First-principles data

compound & space group & theory & remark & net magnetic moment [μB per atom] \\
\hline
tantalum tungsten boride TaWB & Cmcm & r²SCAN & - & 0.00 \\
Gd2Ir5Be2Sn intermetallic & P4/mbm & r²SCAN & - & 1.41 \\
Sc(OH)3 (scandium hydroxide) & R-3 & r²SCAN+rVV10 & - & 0.00 \\
BaSiOS2 & P2_1 & r²SCAN+rVV10 & - & 0.00 \\
cesium manganese chloride CsMnCl4 & P4/mmm & r²SCAN+U & - & 0.67 \\
strontium molybdenum oxide SrMo2O7 & Ibam & r²SCAN & - & 0.00 \\
CoCl2 (cobalt chloride) & Pnnm & r²SCAN+rVV10 & - & 0.00 \\
thallium lutetium tin sulfide Tl2Lu2SnS5 & R3m & r²SCAN+rVV10 & - & 0.00 \\
Cs2AgCuO2 & C2/m & r²SCANh & - & 0.00 \\
UFeAl intermetallic & Cmcm & r²SCAN & - & 0.11 \\
cesium beryllium platinum selenide Cs2Be2PtSe4 & Cmc2_1 & r²SCAN+rVV10 & - & 0.00 \\
cubic double perovskite barium yttrium ruthenate & - & PBE & - & 0.00 \\
Na6MgCl8 Suzuki phase & - & r²SCAN & - & 0.00 \\
AgGaSiSe4 & I-4 & r²SCAN+rVV10 & - & 0.00 \\
RbMn2PTe & I4mm & r²SCAN & - & 0.00 \\
Fe3O2(BO3) & P2/m & r²SCAN & - & 0.48 \\
SrO (strontium oxide) & P3m1 & r²SCAN & - & 0.00 \\
SrI2 (strontium iodide) & Fd-3m & r²SCAN+rVV10 & - & 0.00 \\
palladium aluminum sulfide PdAl2S4 & P2_1/c & r²SCAN+rVV10 & - & 0.00 \\
Ba3Cd4Zn6Al2 & I4/mmm & r²SCAN & - & 0.00 \\
radium praseodymium tungsten oxide RaPr2W2O10 & Ccce & r²SCAN & 4f moments left out & 0.00 \\
columbite-type nickel niobate & - & r²SCAN+U & the magnetic order is undecided & 0.22 \\
nickel manganese fluoride NiMn2F6 & C2/m & r²SCAN+U & - & 0.00 \\
layered Li2MnO3 & C2/m & PBE & - & 0.00 \\
strontium copper phosphide SrCu4P2 & P4_2/mnm & r²SCAN+rVV10 & - & 0.00 \\
AgO (silver(II) oxide) & Pm-3n & r²SCAN & - & 0.00 \\
tantalum niobium molybdenum boride TaNbMoB6 & P-6m2 & r²SCAN & - & 0.00 \\
rubidium zinc chromium fluoride Rb2ZnCrF6 & P4/mmm & r²SCAN+U & - & 0.00 \\
tungsten rhenium boride WReB & Fmmm & r²SCAN & - & 0.00 \\
cesium lithium indium bromide Cs3Li2In3Br12 & Pm & r²SCAN & - & 0.00 \\
copper zinc sulfide Cu3ZnS8 & R-3 & r²SCAN+rVV10 & - & 0.00 \\
strontium zinc antimonide Sr2ZnSb2 & Pmmn & r²SCAN & - & 0.00 \\